First-principles data

gaseous Rh(EtCp)(CO) (name: carbonyl(ethylcyclopentadienyl)rhodium) was studied in r²SCAN-D4//ωB97X-D3(BJ) (remark: a ground state's spin is unsure), where its relative electronic energy of the triplet (singlet = 0) equals 0.02 eV.
Within r²SCAN-D4//ωB97X-D3(BJ), gaseous IrF2(NH2) (name: amidodifluoroiridium) is found to have a relative electronic energy of the triplet (singlet = 0) of 0.09 eV.